{"compound": "LaFBrI", "space_group": "R3m", "method": "r²SCAN+D3(BJ)", "calculated band gap [eV]": 3.29}
{"compound": "MoAlSb", "space_group": "I4mm", "method": "PET-OMAD-S (machine-learned potential)", "V/N [Å³ per atom]": 16.8}
{"compound": "NaH2N", "space_group": "P-421m", "system": "-0.5% biaxial strain in the (001) plane", "method": "rVV10", "energy difference ΔE with respect to the unstrained lattice [meV/atom]": 0.087, "⟨σ∥⟩ (tension positive) [GPa]": -0.286}
{"compound": "Y2Pt2Zn", "space_group": "Immm", "method": "HSE06", "remark": "doubtful: it includes the strain energy of another functional's geometry", "ΔEf [eV per atom]": -1.18}
{"compound": "MgAl5", "space_group": "P-6m2", "method": "mBEEF", "V/N [Å³ per atom]": 17.1}
{"compound": "NiIn2", "space_group": "Fm-3m", "method": "BLYP", "lowest zone-center optical phonon frequency (negative if imaginary) [cm^-1]": 116.1}
{"compound": "Ir2CuPt", "space_group": "Fm-3m", "method": "PBEsol", "ΔEf [eV per atom]": 0.35}
{"compound": "CdP2", "space_group": "Pna21", "system": "ε_[010] = -0.5%, uniaxial", "method": "r2SCAN", "static dielectric constant κ": 10.6}